| Crystal | Space group | Case | Theory | Remark | Result |
|---|---|---|---|---|---|
| Co4Ga3Ge(001) slab | P4/mmm | - | RPBE | on (001), nearest to Co | barrier to splitting gaseous H2 in RPBE 1.13 eV; transition-state energy for splitting H2 in RPBE 1.13 eV |
| Pt2ZnIn2(0001) slab | P-3m1 | - | RPBE | on (0001), next to In and Pt | barrier to splitting gaseous H2 in RPBE 0.74 eV; transition-state energy for splitting H2 in RPBE 0.74 eV; energy of H2's fragments side by side in RPBE 0.19 eV |
| AlB2-type NbB2(10-11) slab | - | - | RPBE | on (10−11), next to B and Nb | barrier to splitting gaseous H2 in RPBE 0.28 eV; barrier to splitting adsorbed H2 in RPBE 0.42 eV; transition-state energy for splitting H2 in RPBE 0.28 eV; energy of H2's fragments side by side in RPBE 0.04 eV |
| Sc6CN2(20-1) slab | C2/m | - | RPBE | on (20−1), nearest to Sc | barrier to splitting gaseous H2 in RPBE 0.23 eV; transition-state energy for splitting H2 in RPBE 0.23 eV |
| Mn6Ga2N(001) slab | P4/mmm | - | RPBE | on the Mn2N side of (001), next to Mn | barrier to splitting gaseous H2 in RPBE 0.31 eV; transition-state energy for splitting H2 in RPBE 0.31 eV; energy of H2's fragments side by side in RPBE -0.01 eV |
| Ag2HgSnSe3S(010) slab | Cm | - | RPBE | on (010), next to Hg and Se | barrier to splitting gaseous H2 in RPBE 1.145 eV; transition-state energy for splitting H2 in RPBE 1.14 eV; energy of H2's fragments side by side in RPBE 0.75 eV |
| FeCo5Al4(110) slab | P4/mmm | - | RPBE | on (110), nearest to Co | barrier to splitting gaseous H2 in RPBE 0.14 eV; transition-state energy for splitting H2 in RPBE 0.14 eV |
| Hf3Cu4Si4 | Immm | (121) surface | RPBE | on (121), next to Hf and Si | barrier to splitting gaseous H2 in RPBE 0.21 eV; barrier to splitting adsorbed H2 in RPBE 0.46 eV; transition-state energy for splitting H2 in RPBE 0.21 eV |
| Heusler Co2FeSn | Fm-3m | (110) surface | RPBE | on (110), nearest to Co | barrier to splitting gaseous H2 in RPBE 0.18 eV; transition-state energy for splitting H2 in RPBE 0.18 eV |
| DyEr3(0001) slab | P6_3/mmc | - | the study of a molecule's splitting in DFT (RPBE, on a path from the gas that only a learned potential relaxed) | on (0001) | barrier to splitting gaseous H2 in RPBE 0.00 eV |
| L11 PtCu(01-12) slab | - | - | RPBE | on (01−12), nearest to Pt | barrier to splitting gaseous H2 in RPBE 0.11 eV; transition-state energy for splitting H2 in RPBE 0.11 eV |
| LuTiSi(001) slab | P4/nmm | - | RPBE | on (001), next to Lu and Si | barrier to splitting gaseous H2 in RPBE 0.429 eV; transition-state energy for splitting H2 in RPBE 0.43 eV; energy of H2's fragments side by side in RPBE -0.09 eV |